HSE gives Ba1 In1 Zn1 (C2/m) a computed bandgap energy of 0.00 eV. r²SCAN predicts that the (001) surface of Ca2Pd6Ga (C2/m) (11.7 Å film) has a nearest-neighbor distance averaged over all atoms of 2.592 Å, a vertical distance between the film's topmost and bottommost nuclei of 9.613 Å and a minimum nearest-neighbour distance of 2.462 Å. DFT-LDA predicts that the neutral point defect S_Se (site 2 of 5) in Ga2 In4 S1 Se5 (P3m1) (36-atom simulation cell) has a computed largest energy gap near the Fermi level of 0.249 eV and a computed ε(lowest unoccupied) − ε(highest occupied) of 0.249 eV. r²SCAN gives the Ag2 Ca1 Se2 (11-20) surface (P-3m1) (film 4.3 angstroms in thickness) a valence band maximum below the vacuum level of 5.04 eV. MGGAC gives the Ir4 Ru1 (100) surface (I4/m) (film 9.0 angstroms in thickness) a computed bandgap energy of 0.00 eV. PET-OMat-S (machine-learned potential) gives Mn4Co4SiGe3 (Pm) a volume per atom of 12.7 A^3/atom. HSE gives the Mg1 Ni1 Rh2 (100) surface (I-4m2) (film 5.6 angstroms in thickness) a computed bandgap energy of 0.00 eV. BEEF-vdW predicts that the point defect Ge_Al (site 3 of 3) in Al4 Au3 Ca2 Mg1 (C222) (1 out of 12) has a density of states N(E) averaged over approximately EF ± 0.4 eV of 0.487 states/eV per atom.